Computed values

| formula | symmetry | case | functional | result |
|---|---|---|---|---|
| BaS3V | Pm-3m | at 6 GPa | rev-vdW-DF2 | DOS near EF (about ±0.2 eV) 0.501 states/eV per atom; spin polarization near EF 12.98 % |
| CdHgSe4Ti | I-4 | - | TM | electron effective mass 0.62 m0 |
| MgZn7S5Se3 | P3m1 | - | SevenNet-0 (machine-learned potential) | Voigt–Reuss–Hill shear modulus 25.51 GPa; E_VRH 67.44 GPa; stiffness matrix element C11 98.81 GPa; stiffness matrix element C12 49.16 GPa; stiffness matrix element C13 39.80 GPa; stiffness matrix element C33 112.6 GPa |
| NbPd6Cu | Amm2 | +3% biaxial strain in the (010) plane, other dimensions held | PBEsol | DOS near EF (about ±0.4 eV) 0.793 states/eV per atom; strain energy per atom 34.46 meV/atom; mean in-plane normal stress in the tension-positive convention 11.71 GPa |